Compound  Case  Method  Remark  Result
Si(111), with one H on each top Si atom, then modified (added HCl: 2.6 per nm²)  recoil ejection of H from the surface, kick along the outward normal to the H atom, which has 1 H-Si bond to the surface and lies 0.70 Å below the highest atom, 1.15 nm² cell at 0 K, one trajectory after a recoil of 3.776 eV  r2SCAN molecular dynamics  -  force on H at 2.12 fs (positive back toward the surface) 3.03 eV/Å; force on H at 4.94 fs (positive back toward the surface) 2.46 eV/Å; force on H at 9.27 fs (positive back toward the surface) 0.76 eV/Å; force on H at 15.63 fs (positive back toward the surface) 0.30 eV/Å
amorphous SiO2 with 4.1 Si-CH3 per nm²  recoil ejection of H from the surface, 5.086 eV H recoil perpendicular to and away from the surface, outermost site, 1 H–C surface bond, cell area 1.45 nm², 0 K, one run  r2SCAN molecular dynamics  a learned potential made the glass  force on H at 1.83 fs (positive back toward the surface) 4.35 eV/Å; force on H at 4.27 fs (positive back toward the surface) 3.69 eV/Å; force on H at 8.17 fs (positive back toward the surface) 1.23 eV/Å; force on H at 16.93 fs (positive back toward the surface) 0.17 eV/Å; force on H at 31.77 fs (positive back toward the surface) 0.00 eV/Å
β-Si$_3$N$_4$(0001) with NH$_2$ and NH coverages of 6.0 and 6.0 nm⁻²  recoil ejection of H from the surface, 5.363 eV H recoil perpendicular to and away from the surface, outermost site, 1 H–N surface bond, cell area 1.50 nm², 0 K, one run  r2SCAN molecular dynamics  -  force on H at 1.82 fs (positive back toward the surface) 5.35 eV/Å; force on H at 4.51 fs (positive back toward the surface) 2.40 eV/Å; force on H at 8.9 fs (positive back toward the surface) 0.54 eV/Å; force on H at 15.69 fs (positive back toward the surface) 0.11 eV/Å; force on H at 23.26 fs (positive back toward the surface) 0.03 eV/Å